## Y2GeBr2 (space group P-3m1)
r2SCAN+D3(BJ) results
calculated band gap: 0.3 eV

## Y-Ni-Ga compound Y$_{2}$Ni$_{2}$Ga$_{3}$ (space group C2/m, no. 12), +1.5% shear, axes [010] and [001]
PET-OMat-S (machine-learned potential) results
ΔE vs. the undeformed cell: 0.889 meV per atom
τ: 1.051 GPa

## Tl$_{3}$SeO$_{4}$F (space group I4/mcm, no. 140), +2.4% strain along [001], no Poisson relaxation
CHGNet 0.3.0 (machine-learned potential) results
ΔE vs. the undeformed cell: 1.302 meV per atom
σ (uniaxial, tension positive): 0.922 GPa

## VFeAu4 (space group Cmmm)
MGGAC results
density of states within about 0.4 eV of the Fermi energy: 0.620 states/eV per atom
spin polarisation in the vicinity of the Fermi level: 15.74 %
maximum spin magnetic moment on a single atom: 3.135 μB

## potassium iron sulfide (KFe$_{2}$S$_{2}$) (space group I4/mmm, no. 139)
DFT (PBEsol) results
cell volume per atom: 17 Å³ per atom

## Mg-Ir-Ag-In compound MgIrAgIn (space group P$\bar{4}$3m, no. 215)
AM05 results
density of states within about 0.4 eV of the Fermi energy: 0.371 states/eV per atom

## Hf-Ta-Fe compound HfTa$_{2}$Fe$_{3}$ (space group P4/mmm, no. 123)
mBEEF results
magnetic moment: 0.4 μB/atom

## Co2PdSiO4 (space group Fmm2), +1.5% biaxial strain in the (001) plane
r2SCAN meta-GGA results
longest O–neighbour distance in the first coordination sphere: 1.642 angstrom
relative change in the (001) interplanar spacing: -2.235 %

## ordered Mg$_{0.5}$Cd$_{0.5}$S (space group P4/mmm, no. 123)
HSE06 hybrid DFT results
calculated band gap: 1.2 eV

## indium copper oxide (InCuO) (space group R$\bar{3}$m, no. 166)
HSE06 hybrid DFT results
remark: doubtful: it includes the strain energy of another functional's geometry
formation enthalpy: -0.4 eV per atom

## ordered Zr$_{0.25}$Ti$_{0.75}$N (space group Pm$\bar{3}$m, no. 221)
DFT (PBEsol) results
cell volume per atom: 10 Å³ per atom

## Ni-Au-Pd-Ga compound NiAuPd$_{3}$Ga (space group P$\bar{6}$m2, no. 187)
DFT-LDA results
density of states within about 0.2 eV of the Fermi energy: 0.608 states/eV per atom